| crystal | method | remark | result |
|---|---|---|---|
| the reaction SiH2Cl2* → SiH2Cl* + Cl* on Rh(100) | optB88-vdW//rev-vdW-DF2 | the same calculation in rev-vdW-DF2 missed its lab check; it probably has a faster way to split; no saddle was found on the path; a reactant or product has no intact minimum; further bonds break past the saddle | peak energy of the proposed reaction pathway with respect to the adsorbed reactant 0.00 eV; maximum energy along the proposed reaction path, relative to the gas-phase reactant -0.70 eV |
| reaction Al(CH3CH(CH2)CH3)2* → Al(CH3CH(CH2)CH3)* + CH3CH(CH2)CH3* on Al-terminated D023-ZrAl3(110) | RPBE//rev-vdW-DF2 | no saddle, as the path falls straight to the products; the top lies below the separated reactants or products | peak energy of the proposed reaction pathway with respect to the adsorbed reactant -0.13 eV |